Simulation summary

r2SCAN meta-GGA gives hexagonal CaPd3In2 (space group P63/mmc) a mean Bader basin volume V_Bader of Ca of 13.2 Å3, a mean Bader basin volume V_Bader of Pd of 21.5 Å3 and a mean Bader basin volume V_Bader of In of 19.3 Å3.
r2SCAN meta-GGA predicts that monoclinic Ti2Rh2Zn3 (space group C2/m) has a mean Bader basin volume V_Bader of Ti of 10.0 Å3, a mean Bader basin volume V_Bader of Rh of 20.7 Å3 and a mean Bader basin volume V_Bader of Zn of 13.9 Å3.
r2SCAN+rVV10 gives BaNiO3-type BaZrSe3 a mean Bader basin volume V_Bader of Ba of 29.0 Å3, a mean Bader basin volume V_Bader of Zr of 13.0 Å3 and a mean Bader basin volume V_Bader of Se of 33.3 Å3.
r2SCAN+rVV10 predicts that tetragonal RbK4CuO2Se (space group P4/mmm) has a mean Bader basin volume V_Bader of Rb of 25.8 Å3, a mean Bader basin volume V_Bader of K of 22.6 Å3, a mean Bader basin volume V_Bader of Cu of 31.3 Å3, a mean Bader basin volume V_Bader of O of 17.5 Å3 and a mean Bader basin volume V_Bader of Se of 50.5 Å3.
r2SCAN+rVV10 gives Tl3Nd2AcTe6 (space group C2/m) a mean Bader basin volume V_Bader of Tl of 32.7 Å3, a mean Bader basin volume V_Bader of Nd of 21.8 Å3, a mean Bader basin volume V_Bader of Ac of 27.3 Å3 and a mean Bader basin volume V_Bader of Te of 46.1 Å3.
r2SCAN meta-GGA gives tetragonal Sc4TiRh5 (space group P4/mmm) a mean Bader basin volume V_Bader of Sc of 10.1 Å3, a mean Bader basin volume V_Bader of Ti of 9.7 Å3 and a mean Bader basin volume V_Bader of Rh of 22.4 Å3.
r2SCAN meta-GGA predicts that hexagonal La2Ni12Si7 (space group P-6) has a mean Bader basin volume V_Bader of La of 18.8 Å3, a mean Bader basin volume V_Bader of Ni of 12.4 Å3 and a mean Bader basin volume V_Bader of Si of 12.9 Å3.
r2SCAN meta-GGA predicts that monoclinic Tl2OsO2F4 (space group C2/m) has a mean Bader basin volume V_Bader of Tl of 26.5 Å3, a mean Bader basin volume V_Bader of Os of 10.3 Å3, a mean Bader basin volume V_Bader of O of 14.7 Å3 and a mean Bader basin volume V_Bader of F of 13.6 Å3.
r2SCAN meta-GGA gives orthorhombic Pd5Bi2 (space group Cccm) a mean Bader basin volume V_Bader of Pd of 17.0 Å3 and a mean Bader basin volume V_Bader of Bi of 20.9 Å3.
r2SCAN meta-GGA predicts that orthorhombic Ta6MoFe5 (space group Cmmm) has a mean Bader basin volume V_Bader of Ta of 14.9 Å3, a mean Bader basin volume V_Bader of Mo of 17.1 Å3 and a mean Bader basin volume V_Bader of Fe of 14.1 Å3.
r2SCAN meta-GGA gives tetragonal YNiRu2C (space group P4/mmm) a mean Bader basin volume V_Bader of Y of 13.0 Å3, a mean Bader basin volume V_Bader of Ni of 12.4 Å3, a mean Bader basin volume V_Bader of Ru of 17.0 Å3 and a mean Bader basin volume V_Bader of C of 8.5 Å3.
r2SCAN meta-GGA gives ScAlO3 (space group R-3) a mean Bader basin volume V_Bader of Sc of 8.3 Å3, a mean Bader basin volume V_Bader of Al of 3.3 Å3 and a mean Bader basin volume V_Bader of O of 12.8 Å3.